r²SCAN with spin–orbit coupling predicts that hole carriers in Ca₃Te₂Se (Immm) has a thermopower at room temperature for a doping level of 1e+18 cm⁻³ of 385 μV K⁻¹, a thermopower at room temperature for a doping level of 1e+19 cm⁻³ of 201 μV K⁻¹, a thermopower at room temperature for a doping level of 1e+20 cm⁻³ of 85 μV K⁻¹ and a thermopower at room temperature for a doping level of 1e+21 cm⁻³ of 27 μV K⁻¹.